Calculations on the (10-10) facet of Ta10Ge7 in P-31m (slab thickness = 13.4 Å) with optB88-vdW yield a DOS within ~0.2 eV of E_F of 0.598 states/eV per atom.

With SevenNet-l3i5 (machine-learned potential), we obtain for the (001) surface of SnO2 in Fd-3m (9.0 Å film) a specific surface energy of 0.82 J/m2.

Calculations on the (0001) facet of Li2ZnSi in P63/mmc (slab thickness = 12.2 Å) with HSE06 yield a DOS within ~0.2 eV of E_F of 0.066 states/eV per atom.

With PBEsol, we obtain for the (100) facet of TaPd8 in I4/mmm (slab thickness = 4.1 Å) a DOS within ~0.2 eV of E_F of 1.316 states/eV per atom.

Calculations on the (100) facet of SnGeO4 in Pmmm (slab thickness = 7.6 Å) with HSE06 yield a calculated minimum direct band gap of 2.102 eV.

Calculations on the (11-20) facet of NiAg2Cu4 in R3m (slab thickness = 6.6 Å) with r2SCAN yield a specific surface energy of 1.31 J/m2.

With PBEsol, we obtain for the (110) facet of VRuRhZn in F-43m (slab thickness = 6.3 Å) a calculated band-gap energy of 0.00 eV.

Calculations on a neutral C vacancy in Zr4GaGeC2 in P-6m2 (32-atom cell, from the pure elements) with HSE06 (remark: doubtful: it includes the strain energy of another functional's geometry) yield a formation energy of 3.41 eV.